{"formula": "MgHgSi2As4", "sg": "I-4", "xc": "HSE06", "computed energy gap [eV]": 1.49}
{"formula": "layered perovskite Sr2TiO4", "case": "Ti-site Mn (MnTi)", "xc": "the study of a defect (r²SCAN, against HSE06's band edges)", "ΔHf of the defect at EF = E_VBM + Eg/2 in its most favorable growth limit [eV]": -0.26, "defect formation energy at mid-gap on the lowest-energy site under the most favorable growth conditions [eV]": -0.26}
{"formula": "orthorhombic SrAu2SnSe4", "sg": "I222, No. 23", "xc": "HSE06", "E_f [eV per atom]": -0.75}
{"formula": "orthorhombic LuVO3", "sg": "Pnma, No. 62", "xc": "HSE06", "E_f [eV per atom]": -3.24}
{"formula": "ternary skutterudite Rh2Ge3S3", "sg": "R-3", "case": "(0001) surface", "xc": "r2SCAN", "surface formation energy [J/m^2]": 1.01}
{"formula": "trigonal FeGaTeO6", "sg": "P-31c, No. 163", "xc": "HSE06", "computed minimum direct band gap [eV]": 3.49}
{"formula": "tetragonal FeNi12Si3", "sg": "P4/mmm, No. 123", "xc": "r2SCAN", "E_f [eV per atom]": -0.35}
{"formula": "monoclinic Ag16Hg8Sn7MoSe32", "sg": "Cm, No. 8", "xc": "r²SCAN+rVV10", "mass per unit volume [g/cm^3]": 6.41, "energy above the convex hull of competing phases [meV/atom]": 43, "cohesive energy of the solid [eV per atom]": 2.96}
{"formula": "orthorhombic La2Pt3Sn5", "sg": "Ibam, No. 72", "xc": "r2SCAN", "mass per unit volume [g/cm^3]": 10.23, "energy above the convex hull of competing phases [meV/atom]": 35, "cohesive energy of the solid [eV per atom]": 4.99, "DOS at the Fermi level [per eV per atom]": 0.30}
{"formula": "triclinic Cd7SnSi8As4P12", "sg": "P1, No. 1", "xc": "r²SCANh", "net magnetic moment μ [Bohr magnetons per atom]": 0.00}
{"formula": "CuSn2As3", "sg": "Cc", "case": "(110) surface", "xc": "RPBE", "surface formation energy [J/m^2]": 0.41}
{"formula": "cubic Pb2Y2O7", "sg": "Fd-3m, No. 227", "xc": "HSE06", "computed minimum direct band gap [eV]": 2.35, "computed Eg (with SOC) [eV]": 2.30}
{"formula": "monoclinic ZrSnO4", "sg": "P2/c, No. 13", "xc": "HSE06", "computed minimum direct band gap [eV]": 5.40, "computed Eg (with SOC) [eV]": 5.24}
{"formula": "rhombohedral AlGeTe", "sg": "R-3m, No. 166", "xc": "DD-r²SCANH with spin-orbit coupling", "smallest vertical gap relative to the band gap Eg, both from DD-r2SCANH [eV]": 0.00}
{"formula": "tetragonal Ba4ZrTi3O12", "sg": "I4mm, No. 107", "xc": "HSE06", "E_f [eV per atom]": -3.27}
{"formula": "trigonal Ni2Ga3(11-20) slab", "sg": "P-3m1, No. 164", "case": "slab: large", "xc": "r2SCAN", "Ead of H using r²SCAN [eV]": -0.40, "CO adsorption energy (r2SCAN) [eV]": -1.552, "r2SCAN adsorption energy of H relative to that of CO [eV]": 1.15}
{"formula": "chalcopyrite ZnSiP2(101) slab", "sg": "I-42d, No. 122", "xc": "r²SCAN+rVV10", "surface formation energy [J/m^2]": 1.21}
{"formula": "Ta3Ni7", "sg": "P-1", "xc": "r2SCAN", "K0 [GPa]": 242}
{"formula": "TiGeO4", "sg": "Cmmm", "case": "ion: O, by: vacancy, directions: 3", "xc": "a search for hops corrected in HSE06 (with a learned potential, which alone relaxed some or all structures)", "Em(V_O) for 3D percolation (HSE06) [eV]": 1.46}
{"formula": "cubic FeRu(110) slab", "sg": "Pm-3m, No. 221", "xc": "r2SCAN", "workfunction [eV]": 4.80}
{"formula": "monoclinic AgAuTeS3", "sg": "P2_1/m, No. 11", "xc": "HSE06", "computed minimum direct band gap [eV]": 1.36, "computed Eg (with SOC) [eV]": 0.52}
{"formula": "Pt2Se3", "sg": "R-3m", "case": "(0001) surface", "xc": "vdW-DF-cx", "surface formation energy [J/m^2]": 0.27}
{"formula": "ThPb3", "sg": "Pm-3m", "xc": "r2SCAN", "mass per unit volume [g/cm^3]": 12.08, "energy above the convex hull of competing phases [meV/atom]": 2, "cohesive energy of the solid [eV per atom]": 3.91, "DOS at the Fermi level [per eV per atom]": 0.76, "experiment": "density = 12.31 g/cm³ (L12, X-ray density, X-ray powder diffraction)"}
{"formula": "β-V2N", "sg": "P-31m, No. 162", "case": "dilute Cu dopant", "xc": "r2SCAN", "copper heat of solution [eV]": 2.20, "Cu solution enthalpy at saturation [eV]": 2.20, "volume change per Cu solute atom [Å3]": 0.6, "solution enthalpy difference (at saturation minus from the element) [eV]": 0.00}
{"formula": "tetragonal ordered MgSe0.5S0.5", "sg": "P-4m2, No. 115", "xc": "r²SCAN+rVV10", "mass per unit volume [g/cm^3]": 2.74, "energy above the convex hull of competing phases [meV/atom]": 48, "cohesive energy of the solid [eV per atom]": 3.89}
{"formula": "orthorhombic UMoC2(111) slab", "sg": "Pnma, No. 62", "xc": "PBEsol", "workfunction [eV]": 3.58}
{"formula": "ZrAu3", "sg": "Pmmn", "xc": "r2SCAN", "shear modulus of elasticity [GPa]": 48, "E-modulus [GPa]": 132}
{"formula": "tetragonal Mg2Cd2Te3Se", "sg": "P-4m2, No. 115", "case": "neutral Cd vacancy (VCd)", "xc": "r²SCAN+rVV10", "change in total cell magnetization due to one vacancy [μB]": 0.00}
{"formula": "monoclinic Zr2TaC2", "sg": "C2/c, No. 15", "xc": "r2SCAN", "ρλ product [10⁻¹⁶ Ω m²]": 18.5, "resistivity–mean free path product along the most favorable axis [10⁻¹⁶ Ω m²]": 13.7, "ρλ along the worst axis [10⁻¹⁶ Ω m²]": 25.9, "spin polarization of the current (negative for minority spin) [%]": 0.00}
{"formula": "rhombohedral AgAsS2", "sg": "R-3, No. 148", "xc": "G0W0 with spin-orbit coupling", "computed energy gap [eV]": 2.17, "experiment": "AgAsS2 (phase not stated): band gap = 1.95 eV"}
{"formula": "monoclinic Cu2HgSiSe3S", "sg": "Cm, No. 8", "xc": "r2SCAN", "volume per atom [Å3/atom]": 21.6}
{"formula": "trigonal Ag18CoN6Se5O18", "sg": "P3, No. 143", "xc": "r2SCAN", "volume per atom [Å3/atom]": 14.6}